DFT results

crystal; case; theory; remark; Ga 1s binding energy shift in the initial-state approximation, relative to the Ga mean in the pristine film [eV]; initial-state contribution to the Ga 1s binding energy shift, referenced to the same atom with no defect present [eV]
amorphous GaZnO_x (Ga/Zn = 2/1); "Ga atom (bonded to 5 O; 3.58 Å from the defect) at interstitial H (charge -1; as H on metal; nearest metals Ga at 1.5 Å, Ga at 3.3 Å, Zn at 3.3 Å, Ga at 3.3 Å and Ga at 3.4 Å)"; DFT-r2SCAN; "not checked against measurements; a learned potential made the glass; usually not the lowest form at this charge; includes a lasting rearrangement of the glass; without the cell's charged background, about 0.2 eV higher per unit of positive charge; with the core hole its sign may differ"; -0.25; 0.24
amorphous GaZnO_x (Ga/Zn = 5/1); "Ga atom (bonded to 4 O; to 5 O without the defect; 3.85 Å from the defect) at an O vacancy holding two H (charge 0; as two H on metals; the missing O was bonded to 3 Ga; nearest metals Ga at 1.9 Å, Ga at 2.1 Å, Ga at 2.6 Å, Ga at 3.0 Å and Ga at 3.4 Å)"; DFT-r2SCAN; "not checked against measurements; a learned potential made the glass; with the core hole its sign may differ"; 0.38; -0.12
amorphous-phase Ga₂O₃; "Ga atom (neighbours O at 1.83, 1.83 and 1.85 Å; H at 1.60 Å; nearest metal Ga at 2.69 Å; 1.6 Å from the defect) at interstitial H (charge -1; as H on metal; nearest metals Ga at 1.6 Å, Ga at 2.0 Å, Ga at 3.1 Å, Ga at 3.6 Å and Ga at 3.6 Å)"; DFT-r2SCAN; "not checked against measurements; a learned potential made the glass; usually not the lowest form at this charge; without the cell's charged background, about 0.2 eV higher per unit of positive charge; with the core hole its sign may differ"; -0.39; -0.26
a-In–Ga–Zn–O with cation ratio In:Ga:Zn = 1:4:1; "Ga atom (bonded to 5 O; 2.57 Å from the defect) at an O vacancy (charge 0; the missing O was bonded to 1 In, 1 Ga and 1 Zn; nearest metals In at 2.3 Å, Zn at 2.3 Å, Ga at 2.6 Å, Ga at 2.6 Å and Zn at 3.2 Å)"; DFT-r2SCAN; "not checked against measurements; a learned potential made the glass; it may ionize in a larger cell; includes a lasting rearrangement of the glass; with the core hole its sign may differ"; -0.23; -0.16
amorphous InGaO_x (In/Ga = 1/1); "Ga atom (bonded to 5 O; 3.98 Å from the defect) at an O vacancy holding one H (charge -1; as H on metal; the missing O was bonded to 2 In and 2 Ga; nearest metals Ga at 1.9 Å, In at 2.1 Å, In at 2.2 Å, Ga at 2.3 Å and Ga at 3.6 Å)"; DFT-r2SCAN; "not checked against measurements; a learned potential made the glass; metals trap two of the electrons, and in HSE06 such forms are almost never as stable as charge +1; without the cell's charged background, about 0.2 eV higher per unit of positive charge; with the core hole its sign may differ"; 0.15; -0.11
amorphous InGaO_x (In/Ga = 2/1); "Ga atom (bonded to 5 O; 3.71 Å from the defect) at an O vacancy holding one H (charge +1; as H on metal; the missing O was bonded to 2 In and 2 Ga; nearest metals Ga at 2.0 Å, In at 2.0 Å, In at 2.2 Å, Ga at 2.5 Å and Ga at 3.7 Å)"; DFT-r2SCAN; "not checked against measurements; a learned potential made the glass; without the cell's charged background, about 0.2 eV higher per unit of positive charge; with the core hole its sign may differ"; 0.57; 0.09
amorphous In-Ga-Zn oxide (In:Ga:Zn = 2:1:2); "Ga atom (bonded to 4 O; 3.96 Å from the defect) at an O vacancy holding one H (charge -1; as H on metal; the missing O was bonded to 2 In and 2 Zn; nearest metals In at 2.0 Å, Zn at 2.0 Å, In at 2.1 Å, Zn at 2.3 Å and Ga at 3.4 Å)"; DFT-r2SCAN; "not checked against measurements; a learned potential made the glass; it may ionize in a larger cell; metals trap two of the electrons, and in HSE06 such forms are almost never as stable as charge +1; without the cell's charged background, about 0.2 eV higher per unit of positive charge; with the core hole its sign may differ"; -0.06; -0.03
amorphous InGaO_x (In/Ga = 1/5); "Ga atom (bonded to 4 O; 3.50 Å from the defect) at an O vacancy holding one H (charge -1; as H on metal; the missing O was bonded to 1 In and 2 Ga; nearest metals Ga at 1.3 Å, Ga at 2.0 Å, In at 2.2 Å, Ga at 3.5 Å and Ga at 3.6 Å)"; DFT-r2SCAN; "not checked against measurements; a learned potential made the glass; metals trap two of the electrons, and in HSE06 such forms are almost never as stable as charge +1; without the cell's charged background, about 0.2 eV higher per unit of positive charge; with the core hole its sign may differ"; -0.27; -0.02
a-In–Ga–Zn–O with cation ratio In:Ga:Zn = 1:3:6; "Ga atom (bonded to 4 O; 3.77 Å from the defect) at an O vacancy with one H 2.9 Å away (charge -1; as H on metal; the missing O was bonded to 1 Ga and 2 Zn; the metals nearest to the vacant site are Ga at 1.5 Å, Zn at 1.7 Å, Zn at 1.8 Å, Zn at 2.7 Å and Ga at 3.3 Å)"; DFT-r2SCAN; "not checked against measurements; a learned potential made the glass; metals trap two of the electrons, and in HSE06 such forms are almost never as stable as charge +1; without the cell's charged background, about 0.2 eV higher per unit of positive charge; with the core hole its sign may differ"; -0.19; -0.24
amorphous Ga-Zn oxide (Ga:Zn = 1:1); "Ga atom (bonded to 4 O; 3.02 Å from the defect) at interstitial H (charge +1; as a hydroxyl; nearest metals Ga at 2.4 Å, Zn at 2.4 Å, Ga at 3.0 Å, Zn at 3.1 Å and Zn at 3.5 Å)"; DFT-r2SCAN; "not checked against measurements; a learned potential made the glass; without the cell's charged background, about 0.2 eV higher per unit of positive charge; with the core hole its sign may differ"; 0.10; 0.06
a-In–Ga–Zn–O with cation ratio In:Ga:Zn = 3:1:1; "Ga atom (bonded to 4 O; 3.30 Å from the defect) at an O vacancy (charge +2; the missing O was bonded to 1 In, 1 Ga and 1 Zn; nearest metals In at 2.1 Å, Ga at 2.1 Å, Zn at 2.4 Å, In at 3.2 Å and Ga at 3.3 Å)"; DFT-r2SCAN; "not checked against measurements; a learned potential made the glass; without the cell's charged background, about 0.2 eV higher per unit of positive charge; with the core hole its sign may differ"; 0.08; 0.08
a-In–Ga–Zn–O with cation ratio In:Ga:Zn = 2:1:1; "Ga atom (bonded to 4 O; 3.57 Å from the defect) at an O vacancy with one H 2.9 Å away (charge -1; as H on metal; the missing O was bonded to 2 In, 1 Ga and 1 Zn; the metals nearest to the vacant site are Ga at 1.6 Å, In at 1.9 Å, Zn at 2.3 Å, In at 2.3 Å and Zn at 3.0 Å)"; DFT-r2SCAN; "not checked against measurements; a learned potential made the glass; it may ionize in a larger cell; metals trap two of the electrons, and in HSE06 such forms are almost never as stable as charge +1; without the cell's charged background, about 0.2 eV higher per unit of positive charge; with the core hole its sign may differ"; 0.05; -0.16